MnSnSe3 in R3, +1% uniaxial strain along [0001] by hybrid DFT (HSE06) → largest on-site spin moment 4.400 Bohr magnetons
Mo4GaSe8 in F-43m by PBE+rVV10L → largest on-site spin moment 0.247 Bohr magnetons